First-principles data

Crystal, Symmetry, Functional, Magnetic moment per atom [μB/atom]
Fe1 Mn1 Ni1 Pd1, "Pmmm, no. 47", PBE, 1.88